| Formula | System | Functional | Remark | A_iso(¹⁷⁷Hf) [MHz] | Axial part (A∥ − A_iso)/2 of the ¹⁷⁷Hf hyperfine tensor [MHz] |
|---|---|---|---|---|---|
| monoclinic hafnium oxide | point defect Pb_Hf, charge +1, spin 1/2, about C1 symmetry, nucleus: Hf with 7 O at 2.04 to 2.21 Å, 2.14 Å from the atom with the most spin | r2SCAN on HSE06 geometries | the isotropic part lacks core polarization | -16.5 | -0.58 |